First-principles data

At the AM05 level, the neutral N_i defect in Hf2TiGe2 [P4/mbm] (30-site supercell) shows a density of states within about 0.4 eV of the Fermi energy of 0.625 states/eV per atom.
At the r²SCAN level, the (11-20) surface of LaNi2In [R-3m] (6.6 Å film) shows a density of states within about 0.2 eV of the Fermi energy of 0.688 states/eV per atom.
At the SevenNet-l3i5 (machine-learned potential) level, the (100) facet of Rh3Sn [I4/mmm] (5.9-Å-thick slab) shows a surface formation energy of 1.6 J/m².
According to HSE06, Na substituting for Ca (4-fold site) in CaHfO3 [Cmcm] (1 in 8) (remark: doubtful: it includes the strain energy of another functional's geometry) has a substitution energy of 5.7 eV.
At the r²SCAN+SOC level, La8Al2Ge [C2/m] shows a density of states within about 0.4 eV of the Fermi energy of 0.988 states/eV per atom.
According to PBEsol, a neutral Mg interstitial in MgAl4O7 [C2/c] (48-atom cell, from the pure elements) has a defect formation energy of 2.8 eV.
At the OFR2 level, Zr6PtIn [Pm-3] shows a density of states within about 0.4 eV of the Fermi energy of 1.034 states/eV per atom.
At the HSE06@PBE level, the (001) facet of GeSiO4 [P-421m] (5.6-Å-thick slab) shows a computed bandgap of 4.9 eV.